Computed values

compound; space group; case; method; result
LaTiAs2; P2/m; -; r2SCAN+rVV10; "D_calc 6.11 g/cc; E_compound − E_competing phases 120 meV atom⁻¹; cohesive energy Ec 5.16 eV per atom; density of states at the Fermi level 0.42 per eV per atom"
Tl2ScTiTe4; P2/m; -; DFT (r2SCAN); "D_calc 6.74 g/cc; E_compound − E_competing phases 26 meV atom⁻¹; cohesive energy Ec 3.60 eV per atom; density of states at the Fermi level 0.15 per eV per atom"
ZnCoB2O5; C2/c; -; r2SCAN+U; D_calc 4.10 g/cc
Mg2Ta2O5 (magnesium tantalum oxide); P-1; -; DFT (r2SCAN); "D_calc 8.02 g/cc; E_compound − E_competing phases 62 meV atom⁻¹; cohesive energy Ec 6.49 eV per atom; density of states at the Fermi level 0.02 per eV per atom"
Mg2PdO4; Imma; -; DFT (r2SCAN); "D_calc 4.77 g/cc; E_compound − E_competing phases 17 meV atom⁻¹; cohesive energy Ec 4.63 eV per atom"
Sr2Sc2O5; P21/c; -; DFT (r2SCAN); "D_calc 4.52 g/cc; E_compound − E_competing phases 24 meV atom⁻¹; cohesive energy Ec 6.35 eV per atom"
Sr-Cr-Ga compound SrCr3Ga5; P4/nmm; -; DFT (r2SCAN); "D_calc 6.04 g/cc; E_compound − E_competing phases 99 meV atom⁻¹; cohesive energy Ec 3.14 eV per atom; density of states at the Fermi level 0.33 per eV per atom"
Pt8ReO4(PO4)(SO4)6; P2; -; DFT (r2SCAN); "D_calc 6.17 g/cc; E_compound − E_competing phases 33 meV atom⁻¹; cohesive energy Ec 4.51 eV per atom"
Ti2MoN4 (titanium molybdenum nitride); Pnnm; -; DFT (r2SCAN); "D_calc 5.62 g/cc; E_compound − E_competing phases 96 meV atom⁻¹; cohesive energy Ec 6.15 eV per atom; density of states at the Fermi level 0.07 per eV per atom"
YRhH6 (yttrium rhodium hydride); R-3m; -; DFT (r2SCAN); "D_calc 5.00 g/cc; cohesive energy Ec 3.40 eV per atom"
TiTa3WB5O20; Imm2; -; hybrid DFT (HSE06); "D_calc 7.37 g/cc; E_compound − E_competing phases 34 meV atom⁻¹"
Nb5Co3; P4/mmm; -; DFT (r2SCAN); "D_calc 8.58 g/cc; E_compound − E_competing phases 41 meV atom⁻¹; cohesive energy Ec 5.85 eV per atom; density of states at the Fermi level 0.60 per eV per atom"
Au2HfO5 (gold hafnium oxide); P2_1/c; -; DFT (r2SCAN); "D_calc 10.45 g/cc; cohesive energy Ec 4.90 eV per atom"
Cr3CoB2 (chromium cobalt boride); Fmm2; -; DFT (r2SCAN); "D_calc 7.26 g/cc; E_compound − E_competing phases 94 meV atom⁻¹; cohesive energy Ec 4.78 eV per atom; density of states at the Fermi level 0.49 per eV per atom"
MgSc2WTe6 (magnesium scandium tungsten telluride); P1; -; r2SCAN+rVV10; "D_calc 6.30 g/cc; E_compound − E_competing phases 119 meV atom⁻¹; cohesive energy Ec 4.21 eV per atom; density of states at the Fermi level 0.15 per eV per atom"
CuFe5N4; P1; -; DFT (r2SCAN); "D_calc 6.24 g/cc; E_compound − E_competing phases 185 meV atom⁻¹; cohesive energy Ec 4.58 eV per atom"
BaLaNbO5 (barium lanthanum niobium oxide); P2_12_12_1; -; DFT (r2SCAN); "D_calc 6.32 g/cc; E_compound − E_competing phases 40 meV atom⁻¹; cohesive energy Ec 6.66 eV per atom"
Zn6FeRhO9 (zinc iron rhodium oxide); P6_3/mmc; -; r2SCAN+U; "D_calc 5.90 g/cc; E_compound − E_competing phases 24 meV atom⁻¹"
Ga3TiO6 (gallium titanium oxide); Cm; -; r2SCAN+U; "D_calc 5.52 g/cc; E_compound − E_competing phases 100 meV atom⁻¹"
LaMg2MnGaP4; P3; -; r2SCAN+rVV10; "D_calc 3.59 g/cc; E_compound − E_competing phases 116 meV atom⁻¹; cohesive energy Ec 3.98 eV per atom"
Co-Ga-Al compound CoGaAl2; Cm; no spin; DFT (r2SCAN); "D_calc 5.30 g/cc; cohesive energy Ec 4.01 eV per atom; density of states at the Fermi level 0.227 per eV per atom"
FeInSe3; P3m1; -; r2SCAN+rVV10; "D_calc 5.46 g/cc; cohesive energy Ec 3.60 eV per atom"
BiNi3O6 (bismuth nickel oxide); Pbcm; -; r2SCAN+U+rVV10; "D_calc 7.78 g/cc; E_compound − E_competing phases 66 meV atom⁻¹; density of states at the Fermi level 0.31 per eV per atom"
ScTaO3S; P2/c; -; r2SCAN+rVV10; "D_calc 6.35 g/cc; E_compound − E_competing phases 61 meV atom⁻¹; cohesive energy Ec 7.00 eV per atom"